formula & system & functional & remark & N 1s binding energy minus that of N bonded to 2 H and C in gas-phase aniline [eV] \\
\hline
bare In0.5Ga0.5As(110) & N atom (bonded to 2 H and C, and to Ga of the surface) of intact adsorbed aniline, coverage 0.69 per nm² & PBEsol ΔSCF on r²SCAN+rVV10 geometries & not checked against measurements; the alloy is an ordered stand-in & -0.10 \\